Calculations on Nb₂Re₂S₅Te₃ (space group P3m1) ((0001) in-plane biaxial strain of -1%) with r2SCAN+rVV10 yield a density of states within about 0.4 eV of the Fermi energy of 0.720 states/eV per atom.

Calculations on C₂₈H₂₄N₂O₄S₄ (space group P1̄) (under 1.5 GPa pressure) with rVV10 (remark: doubtful: the cell isn't fully relaxed; without LO-TO splitting) yield a highest optical phonon frequency at Γ of 3167 cm-1.

With HSE, we obtain for PdRuF₆ (space group P312) a maximum local spin moment of 1.539 μ_B.

Calculations on MnRu₂Co (space group I4/mmm) with SevenNet-l3i5 (machine-learned potential) (remark: not the ground state) yield an elastic constant C44 of 137.8 GPa, a Voigt-Reuss-Hill Poisson ratio ν_VRH of 0.325, an aggregate compressional wave velocity V_P of 5.758 km s⁻¹, a v_t (polycrystal) of 2.933 km s⁻¹ and a Θ_D (elastic) of 421.2 K.

Calculations on LiB (space group P63/mmc) with LDA yield a heat of formation of -0.15 eV/atom.

Calculations on Mg₂SnSiN₄ (space group I4̄) with GGA-PBEsol yield an elastic constant C13 of 131.2 GPa, an elastic constant C33 of 185.5 GPa, an elastic constant C44 of 124.2 GPa, a Voigt-Reuss-Hill Poisson ratio ν_VRH of 0.284, an aggregate compressional wave velocity V_P of 7.712 km s⁻¹ and a v_t (polycrystal) of 4.233 km s⁻¹.

Calculations on Ni₉ZnSn₂ (space group P4/mmm) with GGA-PBEsol yield a min. optical phonon freq. at Γ (imag. as negative) of 94.77 cm-1.

Calculations on Ta₂Sn₃Te₁₀ (space group P3̄m1) ((0001) in-plane biaxial strain of +2%) with BEEF-vdW yield a density of states within about 0.4 eV of the Fermi energy of 0.577 states/eV per atom.

Calculations on antimony trioxide (space group P2₁/m) (under 8 GPa pressure) with r2SCAN+D3(BJ) (remark: doubtful) yield a hole effective mass (harmonic mean over directions) of 0.735 m₀.

Calculations on CoFe₂Ni₅ (space group Cmmm) with MEAM (force field) yield an incompressibility of 193 GPa.

With r²SCAN, we obtain for Ru₂PtPdNi₄ (space group Pmm2) ((010) in-plane biaxial strain of +1%) a calculated band gap of 0.00 eV.

With r²SCAN, we obtain for Y₂Re₂CSi₂ (space group C2/m) (under 3 GPa pressure) a volume of 16.8 Å3/atom.